| crystal | space group | case | method | remark | result |
|---|---|---|---|---|---|
| orthorhombic AgC$_3$N$_4$H$_2$ | No. 33 | - | an optimally tuned hybrid with spin-orbit coupling | - | calculated band gap 4.22 eV |
| Mn3As | Cmcm | - | r2SCAN | - | maximum local magnetic moment 4.00 Bohr magnetons; magnetization 0.00 T; absolute DOS spin polarization at E$_F$ 0.00 % |
| tetradymite (Bi2Te2S) | R-3m | - | AMSET without the carriers' screening of phonons (r2SCAN's bands fitted to HSE06's, with spin-orbit coupling) | - | AMSET thermopower at 600 K for 10¹⁹ cm⁻³ hole doping 224 μV/K; Fröhlich scattering rate for holes in the pristine material at 600 K 126.1 per ps; POP share of the total hole scattering rate at 600 K (pure crystal) 90 % |
| Ag2HgSnTe4 | I-4 | (101) surface | r2SCAN | - | specific surface energy 0.23 J/m^2 |
| tetragonal Ta$_4$CoAs (tantalum cobalt arsenide) | No. 97 | - | r2SCAN+rVV10 | - | average volume per atom 15.8 Å³ per atom |
| tetragonal Mg$_4$Pt$_2$GaGe (magnesium platinum gallium germanide) | No. 115 | - | r2SCAN | - | calculated band gap 0.00 eV |
| orthorhombic LiBa$_3$Zr$_5$Nb$_3$O$_{21}$ | No. 36 | - | r2SCAN | - | D$_{calc}$ 5.31 g/cm^3; energy above the convex hull of competing phases 49 meV atom⁻¹; cohesive energy E$_c$ 6.84 eV per atom |
| rhombohedral ordered Cd$_{0.5}$Zn$_{0.5}$Se$_{0.5}$S$_{0.5}$ | No. 160 | - | HSE06+D3 | - | average volume per atom 23.3 Å³ per atom |
| monoclinic AgAl$_3$As$_2$Te$_2$ | No. 8 | - | r2SCAN | without LO-TO splitting | top zone-centre optical mode 376 1/cm |
| perovskite CaTcO$_3$ | - | - | r2SCAN | - | D$_{calc}$ 5.33 g/cm^3; energy above the convex hull of competing phases -56 meV atom⁻¹; cohesive energy E$_c$ 5.81 eV per atom |
| cubic PdAs$_3$ (palladium arsenide) | No. 204 | - | r2SCAN | - | B$_0$ 97 GPa |
| KNa8In4 | I4/mmm | - | r2SCAN | - | B$_0$ 16 GPa |
| Be2SnGeAs4 | I-4 | - | r2SCAN with the gap of HSE06, with independent particles | - | largest principal value of the long-wavelength refractive index n$_∞$ 3.31; Wemple–DiDomenico oscillator energy 4.1 eV |
| orthorhombic Ag$_3$AsS$_4$ | No. 31 | - | HSE06 | - | calculated direct band gap 1.73 eV |
| tetragonal Zn$_4$BeS$_5$ (zinc beryllium sulfide) | No. 82 | (120) slab | r2SCAN | - | IP 6.41 eV |
| monoclinic LaMo$_5$O$_8$ (lanthanum molybdenum oxide) | No. 14 | - | r2SCAN | - | D$_{calc}$ 7.66 g/cm^3; energy above the convex hull of competing phases -78 meV atom⁻¹; cohesive energy E$_c$ 6.15 eV per atom |
| tetragonal Cs$_2$CdSnTe$_4$ (cesium cadmium tin telluride) | No. 121 | - | r2SCAN+rVV10 | - | net magnetic moment μ 0.00 μB per atom |
| tetragonal intermetallic KPb | No. 142 | - | HSE06 | - | calculated band gap 0.76 eV |
| aragonite-type LaBO$_3$ | - | temperature: 600, carriers: electrons, doping: 19 | r2SCAN | - | longitudinal elastic constant c$_l$ (input to AMSET) 181 GPa |
| schafarzikite-type ZnSb$_2$O$_4$ | - | temperature: 900, carriers: holes, doping: 19 | AMSET, without screening, in r2SCAN with spin-orbit coupling | - | μ$_p$ at 900 K from AMSET 1 cm² V⁻¹ s⁻¹; AMSET thermopower at 900 K for 10¹⁹ cm⁻³ hole doping 578 μV/K; p-type PF_max (AMSET, 900 K) 3.7 μW/(cm K²) |
| tetragonal Ce$_5$Ga$_2$Ge (cerium gallium germanide) | No. 140 | - | r2SCAN | - | heat of formation -0.58 eV per atom |
| Co5Ga | P-62m | - | r2SCAN | - | maximum local magnetic moment 1.88 Bohr magnetons; magnetization 1.51 T; absolute DOS spin polarization at E$_F$ 44 %; energy of the lowest non-ferromagnetic order relative to the ferromagnetic state 103 meV per magnetic atom |
| AlSb (aluminum antimonide) | - | - | r2SCAN | - | κ$_L$ along the highest-κ direction at 300 K (r2SCAN, BTE) 61.35 W/m-K |
| LaGd2CuO6 | P-1 | - | r2SCAN+U, with HSE06's ε∞ | - | maximum phonon frequency ω$_{max}$ at Γ (with NAC) 660 1/cm; static birefringence 0.689 |